With HSE06 hybrid DFT, we obtain for Ca2CdZnSe4 in Pmm2 a median optical excitation energy of 6.198 eV.